Task: estimate the GGA-PBEsol result for the point defect V_Si× in rutile-type silica (in the silicon-rich limit, using a cell of 24 atoms).
Answer: E_f 14.2 eV

Task: estimate the PBE+D3(BJ) result for a neutral Br interstitial in K3Cl2Br in P-6m2 (24-atom cell, from the pure elements) (remark: doubtful: it includes the strain energy of another functional's geometry).
Answer: E_f 0.3 eV

Q: What does r²SCAN give for the point defect Ga_Sc× in ScCu2GaO4 in P-3m1 (32-atom cell, chemical potentials of the pure elements)?
A: The E_f is 4.5 eV.

Q: What does PET-OMat-S (machine-learned potential) give for the point defect Se_Ni× in NiAsSe in P2_13 (24-atom cell, chemical potentials of the pure elements)?
A: The E_f is 2.1 eV.